First-principles data

Q: What does optB88-vdW//rev-vdW-DF2 give for H2* → 2 H* on Al/Ir-terminated IrAl(110) at 4.9 I nm⁻² precoverage (surface cell area 1.02 nm²) (remark: the same calculation in rev-vdW-DF2 missed its lab check on clean surfaces' barriers; it may split as it lands)?
A: The activation barrier from the adsorbed reactant is 1.16 eV.

Q: What does transition-state theory with Eckart tunneling on PBE0-D3(BJ)//ωB97X-D3(BJ) give for the gas-phase abstraction Ti(CH3)2Cp2 + CH3 → Ti(CH2)(CH3)Cp2 + CH4 (remark: not checked against measurements)?
A: The log10 of the rate constant in cm³ molecule⁻¹ s⁻¹ (100 °C, high-pressure limit) is -16.3, the log10 of the rate constant in cm³ molecule⁻¹ s⁻¹ (200 °C, high-pressure limit) is -15.7, the log10 of the rate constant in cm³ molecule⁻¹ s⁻¹ (300 °C, high-pressure limit) is -15.3 and the log10 of the rate constant in cm³ molecule⁻¹ s⁻¹ (400 °C, high-pressure limit) is -14.9.

Q: What does DFT-r2SCAN give for an O atom (bonded to 2 Ga and 1 Zn; 3.76 Å from the defect) at an O vacancy (charge 0; the missing O was bonded to 2 In and 2 Zn; nearest metals In at 1.6 Å, Zn at 1.8 Å, In at 2.3 Å, Zn at 2.5 Å and Zn at 3.4 Å) in amorphous phase of In-Ga-Zn-O with 2:1:3 cation stoichiometry (remark: not checked against measurements; a learned potential made the glass; with the core hole its sign may differ)?
A: The initial-state O 1s binding-energy shift (relative to its element's mean in the defect-free film) is -0.38 eV and the initial-state O 1s binding-energy shift (relative to the same atom without the defect) is -0.13 eV.

Q: What does r2SCAN+rVV10 give for the band of the O-H stretch of hydrogen-bonded OH bonded to two Al (the lower in wavenumber of 2 such; one mode per cell) at the reacting site before the step O-SiMe3* + AlMe3 → O-AlMe2* + SiMe4 (earlier: SiMe3(NMe2) binds at O-H and loses NMe2 as HNMe2) on hydroxylated α-Al2O3(0001), with 15.3 bridging OH per nm² (1.4 nm² cell)?
A: The mean length of the stretching bonds is 0.973 Å, the Cartesian force constant between the bond's two atoms (along the bond) is 44.0 eV/Å² and the hydrogen-bond length from H to O is 2.09 Å.

Task: estimate the ωB97X-D3(BJ) result for an intermediate of the gas-phase ligand exchange Ir(acac)(cod) + AlCl3 → Ir(cod)Cl + Al(acac)Cl2 (singlet, with both the old and the new bonds; acac: acetylacetonate, cod: 1,5-cyclooctadiene).
Answer: entropy at 298 K and 1 bar relative to the separated reactants -180.1 J/(mol K) and total Hirshfeld charge on the first reactant's atoms 0.30 e

Task: estimate the DFT-r2SCAN result for cleavage along a (0001) plane doped with Ta at Ru sites in Ru (#194) (1 Ta per 4 primitive in-plane unit cells (planar density 3.95 × 10¹⁴ cm⁻²), electrically neutral cell, fracture plane between layers initially 2.13 Å apart) (remark: not checked against measurements).
Answer: relaxed work of separation (both faces together) 5.70 J/m²

Q: What does RPBE//r2SCAN+rVV10 give for the reaction H(g) + Cl* → HCl(g) (abstraction by a radical) at a surface C atom on diamond(001)-2×1 with the rest of the surface covered by H (next to an H-covered C atom, in-plane cell area 1.01 nm²) (remark: r2SCAN+rVV10 missed its lab check on barriers)?
A: The activation barrier (from the adsorbed state) is 0.06 eV, the transition-state energy (relative to the separated reactants) is 0.14 eV, the reverse barrier (from the adsorbed products) is 1.16 eV and the overall barrier (largest rise from any state to a later one, desorption included) is 0.14 eV.

Q: What does PBEsol on r2SCAN geometries give for vacancy-mediated Rh diffusion in IrSi (#62) (initial Rh substitution on the Si sublattice with an Si vacancy, most stable pair places Rh on an Ir site, setting b < a < c) (remark: not checked against measurements; the host rearranges differently round the pair and the lone vacancy)?
A: The solute-vacancy binding energy (positive if they attract) is 0.58 eV.

Task: estimate the DFT-r2SCAN result for an H on metal at interstitial H (charge -1) in amorphous In-Ga oxide (In:Ga = 1:2) (remark: such values missed their lab check, which had only other elements; a learned potential made the glass; some sites include a lasting rearrangement of the glass; most sites probably have a lower form).
Answer: size of the quadrupole coupling C_Q of ²H (mean over 32 sites) 0.066 MHz, size of the quadrupole coupling C_Q of ²H (lowest of 32 sites) 0.035 MHz, size of the quadrupole coupling C_Q of ²H (highest of 32 sites) 0.095 MHz, scatter (1σ) of the size of the quadrupole coupling C_Q of ²H (over 32 sites) 0.018 MHz, size of the quadrupole coupling C_Q of ²H (mean over the 7 sites where it's bonded to 1 Ga) 0.082 MHz and size of the quadrupole coupling C_Q of ²H (mean over the 5 sites where it's bonded to 2 Ga) 0.081 MHz

Task: estimate the r2SCAN+rVV10//rev-vdW-DF2 result for the reaction Sc(MeCp)2* + H* → Sc(MeCp)* + MeCpH* on Sc/Si-terminated ScSi(010) (axes c < a < b) (MeCpH: 1-methylcyclopentadiene) (remark: this method puts whole depositions too far uphill).
Answer: reaction energy (each species adsorbed separately) 1.87 eV

Task: estimate the optB88-vdW on rev-vdW-DF2 geometries result for an ordered monolayer of the thiol C6HF5S (R-SH → RS* + ½ H2, R = pentafluorophenyl) on bare Al(111) (2.9 molecules per nm², 1 per cell) (remark: not checked against measurements; noisy by about 0.05 eV).
Answer: work function of the uncoated surface 4.20 eV

Task: estimate the r2SCAN + T-matrix and Boltzmann transport result for oxygen vacancies in ZnInGaO4 (#160) (ordered configuration, O site (1 Ga, 3 Zn neighbors), charge state q = 0, isotropic average) (remark: this method missed its lab check; the real, disordered material conducts heat much less well; a lower structure may have been missed; this charge state may not be the stable one).
Answer: threshold defect concentration (lowering the lattice thermal conductivity at 300 K by 10%) 3.3e+19 cm⁻³ and threshold defect concentration (lowering the lattice thermal conductivity at 300 K by 50%) 8.3e+20 cm⁻³

Q: What does r2SCAN + Kubo-Greenwood on PBEsol geometries give for randomly placed F atoms on Ru sites in Ru2Al3 (I4/mmm) (6.0 per 100 lattice sites, or 15% of the Ru sites, atoms at rest, averaged over directions) (remark: many defects may have changed form on relaxing; not fully relaxed)?
A: The residual resistivity is 185 μΩ cm and the residual resistivity per defect concentration is 31 μΩ cm per % of sites.

Task: estimate the DFT-HSE06 result for a Ga dangling bond back-bonded to three N atoms near the interface of SiO2 on the polar faces of Al0.25Ga0.75N (0.6 Å into the Al0.25Ga0.75N from interface 1, the metal face, (0001), of Al0.25Ga0.75N against SiO2, total charge 0, reaction: Ga-H + H′2 → Ga-H′ + HH′) (remark: one path at one site in one model; not checked against measurements).
Answer: energy of the initial state relative to the neutral passivated site alone and H2 in the gas 0.04 eV and energy of the final state relative to the neutral passivated site alone and H2 in the gas 0.04 eV

Q: What does HISS give for a missing W atom near the interface between an amorphous HfO2 overlayer and monolayer WSe2 (3.2 Å into the monolayer WSe2 from interface 1, at a site bonded to 6 Se, Fermi level at the VBM of monolayer WSe2, against bcc W) (remark: one site in one model; a hybrid's energy for a metal is a doubtful reference; not checked against measurements)?
A: The formation energy (charge -1) is 6.12 eV.

Q: What does RPBE on PBEsol geometries give for Sb_Rh at the 1/2⟨110⟩ edge dislocation in Rh (#225) (b = 1/2⟨110⟩, line direction ⟨112⟩, slip plane (111), defect spacing of 9.3 Å along the line) (remark: the same calculation in r2SCAN missed its lab check in other metals)?
A: The binding energy to the dislocation (positive if they attract) is 0.59 eV.

Task: estimate the ωB97M-V/SMD//B3LYP-D4 result for the reaction in water with reactants CH3COOH and Si(OH)3(OSiF3) and products SiF3(OC(O)(CH3)) and Si(OH)4 (in pure water, 1 M undissociated molecules, continuum solvation only) (remark: checked against only a few measurements).
Answer: Gibbs energy of reaction at 25 °C 39.1 kJ/mol and electronic energy of reaction 41.7 kJ/mol

Q: What does r2SCAN ΔSCF on r2SCAN+rVV10 geometries give for a Co atom (in C11H10Co2O5; bonded to 4 C and Co, and to 2 W of the surface) of the adsorbed product of the step CCTBA → CO* + C11H10Co2O5* (CCTBA dissociates at its Co-C bond) on uncovered (110) face of tungsten (coverage 0.88 × 10¹⁴ cm⁻²) (remark: its lab check passed, but had no case like this; its calibration, in a metal, may not carry over; the product may have lower forms; less sure for a transition metal in a compound)?
A: The core-level Co 2p3/2 binding energy (from the Fermi level, calibrated to one measured line) is 778.88 eV.

Q: What does HSE06-D3(BJ)//r2SCAN+rVV10 with a ωB97M-V cluster correction give for the etch step (*Si)2(*SiH)SiI + I2(g) → (*Si)(*SiH)SiI2 + *SiI (I2 breaking the Si-Si back bond) on (2×1) Si(100) with one hydrogen atom chemisorbed on each atom of the surface dimers (1.18 nm² surface cell) (remark: not checked against measurements)?
A: The adsorption energy before reaction (negative if bound) is -0.45 eV and the reaction energy (from the separated reactants to the product) is 0.29 eV.

Task: estimate the DFT-HSE06 result for C on O's site next to W on Hf's site in monoclinic HfO2 (P21/c) (charge -1, spin 1/2, on the O site with 4 Hf at a mean 2.20 Å, about C1 symmetry, nucleus: O with 1 W at 2.00 Å and 2 Hf at 2.05 to 2.12 Å, 2.0 Å from the atom with the most spin).
Answer: isotropic ¹⁷O hyperfine coupling a 3.37 MHz, axial ¹⁷O hyperfine coupling b (A∥ = a + 2b) -6.09 MHz, quadrupole coupling eQVzz/h of ¹⁷O -2.47 MHz, field-gradient asymmetry η 0.51, net spin on the atom (in its Voronoi cell) 0.059 electrons and net p spin on the atom (in its PAW sphere) 0.015 electrons

Task: estimate the DFT-r2SCAN result for vacancy-mediated Sc diffusion in ZrSi2 (#63) (Zr-site substitution with a V_Zr partner, c < a < b setting) (remark: not checked against measurements).
Answer: solute-vacancy binding energy (positive if they attract) -0.06 eV

Q: What does r2SCAN+rVV10 give for a Pt substitutional on Zn (PtZn) in MgZnSe2 (#115) (ordered phase of the alloy)?
A: The distance from the Pt atom to its nearest neighbour, Se (charge 0) is 2.48 Å, the displacement of the Pt atom from the lattice site (charge 0) is 0.36 Å, the distance from the Pt atom to its nearest neighbour, Se (charge -1) is 2.44 Å, the displacement of the Pt atom from the lattice site (charge -1) is 0.93 Å, the distance from the Pt atom to its nearest neighbour, Se (charge -2) is 2.43 Å and the displacement of the Pt atom from the lattice site (charge -2) is 1.29 Å.

Q: What does rev-vdW-DF2 give for Al(Me-amd)I adsorbed on Al/Cu-terminated θ-CuAl2(101) (Me-amd: N,N'-dimethylacetamidinate) (remark: this method missed its lab check)?
A: The formation energy (against Al(s), CH4(g), NH3(g), HI(g) and H2(g)) is 1.06 eV.

Task: estimate the DFT-r2SCAN result for a pair made of a F substitutional on O and a missing Hf atom (FO–VHf) in HfSiO4 (#141) (charge -1, atom: O with 1 O at 1.49 Å and 1 Si at 1.70 Å, 1.9 Å from the defect).
Answer: Bader charge of O (ground state) -0.79 e and change in the Bader charge of O (from the perfect crystal) 0.69 e